First-principles data

According to GGA-PBEsol, orthorhombic ScFeSi (Pnma) has a formation energy from the elements of -0.75 eV/atom.

At the r²SCAN level, cubic ScTc₂Si (Fm3̄m) shows a maximum local moment m_max of 0.66 μB, a saturation magnetic polarisation Js of 0.35 T, a Fermi-level spin polarization magnitude of 8 % and an E(lowest non-FM order) − E(FM) of 13 meV per magnetic atom.

According to GGA-PBE, tetragonal bismuth oxyfluoride (BiOF) (I4mm) has a formation energy from the elements of -1.75 eV/atom.

At the r²SCAN level, HgSe (P4) shows a magnetic moment per atom of 0.00 μB/atom.